DFT results

Crystal & Symmetry & System & Functional & N(E) within ~0.2 eV of E$_F$ [states/eV per atom] \\
\hline
Pd$_3$AsSe & C2/m, monoclinic & (100) surface, 15.3 Å thin film & DFT (LDA) & 0.525 \\